Calculated properties

r²SCAN+rVV10 run on YSeI (Pmmn) finished: ΔHf = -1.95 eV/atom
DD-RSH-CAM run on ordered Hg0.25Cd0.75Se (P-43m) finished: calculated DD-RSH-CAM band gap = 1.50 eV
band alignment in G0W0 (on r²SCAN's bands) run on Ca2(O2)F2 (C2/m), (001) surface finished: G₀W₀ ionisation potential (IP) = 7.58 eV, one-shot GW electron affinity at the most stable facet = 0.04 eV
r²SCAN+rVV10 run on Sm5Bi4Te (I4/m) finished: Wulff shape elongation = 1, ECS flatness = 1, ⟨γ⟩_Wulff = 0.66 J m⁻², energy of formation of a 5 nm nanocrystal = -1.114 eV/atom, sphericity (Wulff construction) = 0.81, {001} Wulff area fraction = 33.4 %
DFT-PBEsol run on TaBe (Cmcm), (001) surface finished: vacuum work function = 4.20 eV
DFT-r2SCAN run on HoPtGa (Pnma) finished: ΔHf = -1.22 eV/atom
DFT-r2SCAN run on Ti3Zn2In2 (Cmmm) finished: ρ = 6.70 g cm⁻³, formation energy ΔEcp relative to the most competing phases = 86 meV per atom, cohesive energy of the solid = 3.31 eV/atom, N(EF) = 0.55 per eV per atom
DFT-HSE06 run on La2TiO5 (Cmcm) finished: ΔHf = -3.51 eV/atom